Calculated properties

Formula  Space group  Theory  GH [GPa]  E_VRH [GPa]  Largest normal-mode wavenumber at the simulation cell's Brillouin-zone center [cm-1]  νH  Polycrystalline P-wave velocity [km/s]  vt (polycrystal) [km/s]
LuLi2Ag3  P-3m1  PET-OMAD-S (machine-learned potential)  18.62  50.02  355.0  0.343  3.134  1.531